ScV5Si5 (C2/m)
functional: r²SCAN
mean Bader basin volume (Sc): 9.9 Å³
mean Bader basin volume (V): 10.7 Å³
mean Bader basin volume (Si): 17.3 Å³